We ran WC on NbMoN in P31m and found that its calculated band gap is 0.0 eV. We ran HSE06 on Au2SiTe4Zn in I-4, no. 82 and found that its calculated band gap is 0.6 eV. When Al3Sc2Zn in R-3m, no. 166 is calculated with r²SCAN, the resistivity from phonons at 300 K (in the basal plane) is 20.20 μΩ cm, the resistivity from phonons at 300 K (along c) is 16.52 μΩ cm, the electron-phonon coupling constant λ is 0.298 and the electrons' mean free path at 300 K is 7.098 nm. When AuCN in P6mm is calculated with PET-OMAD-S+D3(BJ) (machine-learned potential) (remark: doubtful: it relaxed to a cell whose proportions differ from the given one's by over 8%), the formation energy is 0.5 eV per atom. When SrV2PdO8 in P-3 is calculated with AM05, the electron effective mass is 2.57 electron masses. When Mg3La3Zn2Al in P-62m is calculated with PBEsol, the density of states within about 0.2 eV of the Fermi level is 0.767 states/eV per atom, the shear modulus (Hill average) is 23.47 GPa, the Young's modulus (Hill average) is 60.49 GPa, the elastic constant C11 is 65.10 GPa, the elastic constant C12 is 35.04 GPa and the elastic constant C13 is 37.27 GPa. We ran LDA on S5TeZr3 in P3m1, no. 156 (+3% uniaxial deformation along [11-20]) and found that its density of states within about 0.2 eV of the Fermi level is 0.217 states/eV per atom, its energy relative to the unstrained cell is 6.515 meV/atom and its uniaxial stress, positive in tension is 3.207 GPa. We ran GW (G₀W₀@r2SCAN) on CdMg2O3 in P-3m1, no. 164 (pressure: 4 GPa) and found that its calculated smallest direct gap is 4.340 eV. We ran LDA on AgBiF2S in Cmcm, no. 63 (remark: doubtful: it relaxed to a cell whose proportions differ from the given one's by over 8%) and found that its hole mass (harmonic mean over directions) is 1.451 m_e. We ran GAM on PbTe3Zn2 in Imm2, no. 44 and found that its static dielectric constant is 14. When YNiBi in P63/mmc is calculated with PET-OMat-S (machine-learned potential) (remark: without LO-TO splitting), the highest zone-center phonon is 195 cm⁻¹. We ran mBEEF on Ge2Mo3SiTi3 in P-62m, no. 189 (-2% uniaxial deformation along [0001]) and found that its density of states within about 0.2 eV of the Fermi level is 0.692 states/eV per atom, its energy relative to the unstrained cell is 4.792 meV/atom and its uniaxial stress, positive in tension is -5.293 GPa.